Simulation summary

- NbV3Au3 [P6mm]: PET-OMat-S (machine-learned potential) (remark: not the ground state) G_VRH 54.39 GPa, E_VRH 144.2 GPa, frequency of the highest optical mode at Γ in the computed cell 302.4 cm^-1, Poisson's ratio from the Hill-averaged bulk and shear moduli 0.325, polycrystalline longitudinal sound velocity 4.237 km/s, v_t (polycrystal) 2.156 km/s
- PtAl5 [P-3m1]: PBEsol (remark: without LO-TO splitting) highest-frequency Γ mode without LO–TO splitting 355 cm^-1
- In4PN2Sb [P-4m2]: MS-B86bl formation energy 0.26 eV/atom
- MnAu4 [C2/m]: HSE06 (remark: not the ground state) DOS within ~0.4 eV of E_F 0.259 states/eV per atom, highest spin magnetic moment among all atomic sites 4.587 μ_B [experiment: MnAu4 (I4/m): ordered moment = 4.15 μB (for Mn)]
- AuInTe2 [P1], +0.8% biaxial strain in the (001) plane: r2SCAN lowest zone-centre optic mode frequency (negative when imaginary) 20.74 cm^-1
- PtNi4 [I4/m], -3% uniaxial strain along [110]: r2SCAN (remark: without LO-TO splitting) highest-frequency Γ mode without LO–TO splitting 270 cm^-1
- BaPdNiGa [R3m]: PBEsol bulk resistivity at room temperature 27.3 μΩ cm
- fluorite-type NiSi2, +2.25% shear strain between [110] and [001]: optB88-vdW lowest zone-centre optic mode frequency (negative when imaginary) 275.7 cm^-1
- HfMoSe2Te2 [P-6m2]: rev-vdW-DF2 DOS within ~0.2 eV of E_F 0.504 states/eV per atom
- Mg2Zn4SeS4Te [P3]: PET-MAD-S 1.6 (machine-learned potential) formation energy -1.11 eV/atom
- LuAuO2 [P63/mmc]: N12 lowest zone-centre optic mode frequency (negative when imaginary) 13.44 cm^-1
- Ag2ZnGeTe4 [I-4]: HSE06 computed minimum direct energy gap 0.872 eV, hole effective mass m_h* harmonically averaged over directions 0.179 m_e